First-principles data

HISS run on NpSi(001) slab [Cmcm, No. 63], 17.0 Å thick film finished: computed E_gap = 0.00 eV
r2SCAN run on Ta3TiC4, (11-20) slab, approximately 8 Å thick, {110} in cubic notation, with tungsten replacing the outermost tantalum finished: electronic density of states near the Fermi level (within about 0.2 eV) = 0.434 states/eV per atom
MGGAC run on Co4CuAg5Al4 [P-1, No. 2] finished: electronic density of states near the Fermi level (within about 0.4 eV) = 0.555 states/eV per atom
HSEsol run on YSeF(100) slab [P4/nmm, No. 129], 11.5 Å thick film finished: computed minimum direct band gap = 2.370 eV
EAM (force field) run on Co4Pt5Ni4 [I4/m] (remark: without LO-TO splitting) finished: highest phonon wavenumber at q = 0 (without LO–TO splitting) = 258 cm-1
PBEsol run on aluminate sodalite Cd4Al6O12Te, substitutional Hg on the Al site, 1/12 substitution finished: substitution energy = 9.04 eV
PBEsol run on SmOBr [P4/nmm] finished: electronic density of states near the Fermi level (within about 0.2 eV) = 2.549 states/eV per atom, spin polarization around the Fermi energy = 100 %, largest local magnetic moment (spin contribution) = 4.975 μB
PBEsol run on Co3PtAl4 [P4/mmm, No. 123], substitutional Zn on the Al site, 1/16 substitution finished: electronic density of states near the Fermi level (within about 0.4 eV) = 0.480 states/eV per atom
PBEsol run on Sr2NiO3Cl, (100) slab, thickness ~8 Å, Co replacing the outermost Ni atoms finished: magnetization M = 0.37 μ_B/atom
r2SCAN run on Sc3As2S(001) slab [Immm, No. 71], 11.3 Å thick film finished: average distance from each atom to its closest neighbor = 2.642 angstrom, extent of the slab's atomic coordinates along the surface normal = 9.818 angstrom, shortest interatomic distance = 2.525 angstrom
HSE06 run on Pb3S2Se [P21/m, No. 11] finished: formation energy from the elements = -0.57 eV/atom
rVV10 run on 1T-NbTe2 [P-3m1], Bi substituting for Te, 25% Bi finished: electronic density of states near the Fermi level (within about 0.4 eV) = 0.712 states/eV per atom
LDA run on Y4PtZn2Al(11-20) slab [R-3m, No. 166], 7.5 Å thick film finished: computed E_gap = 0.00 eV
PBEsol run on Hf5Ru4Co(101) slab [P4/mmm, No. 123], 9.4 Å thick film finished: computed E_gap = 0.00 eV
PBEsol run on Ti4GaC2As [P-6m2, No. 187] finished: electronic density of states near the Fermi level (within about 0.4 eV) = 0.480 states/eV per atom
r2SCAN run on CaAu2Si2, (100) slab, thickness ~11 Å, Ni replacing the outermost Au atoms finished: work function Φ = 4.03 eV
HSE06 run on Mg2Lu Laves phase finished: computed E_gap = 0.00 eV
r2SCAN run on SrMgIrO6 [P312], (11-20) surface, 10.4 Å film finished: average distance from each atom to its closest neighbor = 1.888 angstrom, extent of the slab's atomic coordinates along the surface normal = 11.35 angstrom, shortest interatomic distance = 1.479 angstrom
r2SCAN run on SrCa2Au [P4mm] finished: atomic volume = 35.0 Å³/atom
r2SCAN+D3(BJ) run on Sb3Te2S [P-3m1, No. 164], neutral vacant Te site (site 1 of 2), supercell size: 48 atoms, reference: pure elements (remark: doubtful) finished: formation energy = 1.55 eV
r2SCAN run on CaY5Ru4 [P4/mmm, No. 123] finished: atomic volume = 23.0 Å³/atom
AM05 run on cubic RbCdF3 finished: atomic volume = 17.7 Å³/atom
PBEsol+DMFT run on Cr4GeSe8 [R-3m, No. 166], substitutional Pb on the Cr site (site 2 of 2), 1/8 substitution finished: largest long-lived d-shell local moment in the paramagnetic state = 3.440 μB, largest instantaneous d-shell magnetic moment = 3.642 μB
PET-OMat-S (machine-learned potential) run on CaTi2Ga4 [I4/mmm, No. 139] finished: atomic volume = 18.0 Å³/atom
PET-MAD-S 1.6 (machine-learned potential) run on Sc4SnGeN [Cmcm, No. 63] finished: formation energy from the elements = -1.21 eV/atom
HISS run on InGa4P2As3(100) slab [I-4m2, No. 119], 8.0 Å thick film finished: computed minimum direct band gap = 2.241 eV
HSE06 run on Sn2SiGe3Se12 [P1] finished: formation energy from the elements = -0.33 eV/atom
optB86b-vdW run on HgTl [Pm-3m], (110) surface, 10.6 Å film (remark: doubtful) finished: work function Φ = 3.92 eV
vdW-DF-C09 run on Ti5VAu2 [P-4m2, No. 115], neutral vacant vanadium site, 32 atoms/cell finished: electronic density of states near the Fermi level (within about 0.4 eV) = 1.144 states/eV per atom
PBEsol run on Pt3AgCu8, (001) slab, approximately 13 Å thick, {111} in cubic notation, with nickel replacing the outermost copper (remark: doubtful) finished: largest local magnetic moment (spin contribution) = 0.276 μB
r2SCAN+D3(BJ)+SOC run on In3GaP2Sb2 [Pm, No. 6], neutral vacant Sb site (next to 1 Ga and 3 In), 32 atoms/cell finished: electronic density of states near the Fermi level (within about 0.4 eV) = 0.130 states/eV per atom
r2SCAN run on Rh4Ni5 [I4/mmm, No. 139] finished: formation energy from the elements = 0.02 eV/atom